Simulation summary

Task: estimate the RPBE on rescaled PBEsol geometries result for a freestanding [100]-oriented nanowire, 1.74 nm in diameter, of Co-Al compound CoAl (Pm3̄m) (wire stoichiometry Al₃₀Co₃₀, 60-atom 1D unit cell, alternative spin state, summed moment 0 μB/cell, max. local moment 1.51 μB).
Answer: ΔE per 60-atom cell with respect to the magnetic configuration with moments of up to 1.51 μB totalling 0 μB 0.003 eV